Computed values

1. interface model of orthorhombic Hf₀.₅Zr₀.₅O₂(100) on a-SiO₂, added Al atom (bonded to 4 O at 1.76 to 1.89 Å; 1.6 Å into the orthorhombic Hf0.5Zr0.5O2 from the interface) at an O vacancy with 2 Al in place of Hf and Zr beside it (charge +2; 1.2 Å into the orthorhombic Hf0.5Zr0.5O2 from the interface) in a stack: HSE06 ΔSCF (remark: atoms' shifts narrowly missed their lab check; one small model of the interface; the alloy is an ordered stand-in) core-level Al 2p binding energy (from the valence band maximum of orthorhombic Hf0.5Zr0.5O2, calibrated to one measured line) 72.41 eV
2. amorphous Al₂O₃ film with TaN(001) top and bottom electrodes and 4.8 × 10¹⁴ cm⁻² of extra oxygen, Al atom (bonded to 5 O at 1.93 to 2.13 Å and 1 C at 1.94 Å; bonded to the added C; 4.0 Å into the amorphous Al2O3 from the electrode's outer plane) at C on O's site (2.1 Å into the amorphous Al2O3 from the electrode's outer plane) in a stack: LAK ΔSCF on r2SCAN geometries (remark: atoms' shifts narrowly missed their lab check; one small model of the interface; the stack has a lower, rebuilt form; the oxide's binding energies are probably too high) Al 2p BE (vs. E_F, calibrated to one measured line) 74.62 eV
3. a-SiO₂/a-InGaZnO₄ stack (model 2), added Al atom (bonded to 4 O at 1.74 to 1.84 Å; 6.5 Å into the amorphous InGaZnO4 from the other interface) at Al on Ga's site with added H (charge +1; 6.3 Å into the amorphous InGaZnO4 from the interface) in a stack: HSE06 ΔSCF (remark: atoms' shifts narrowly missed their lab check; one small model of the interface; includes a wider rearrangement of the stack) Al 2p core-level binding energy referenced to the a-InGaZnO₄ VBM (calibrated against one experimental line) 71.33 eV
4. all-amorphous HfO₂-on-In₃GaZn₂O₈ stack, added Al atom (bonded to 5 O at 1.81 to 2.00 Å; 1.3 Å into the amorphous In3GaZn2O8 from the interface) at Al on In's site with added H (charge +1; 0.6 Å into the amorphous In3GaZn2O8 from the interface) in a stack: HSE06 ΔSCF (remark: atoms' shifts narrowly missed their lab check; one small model of the interface) Al 2p core-level binding energy referenced to the a-In₃GaZn₂O₈ VBM (calibrated against one experimental line) 71.58 eV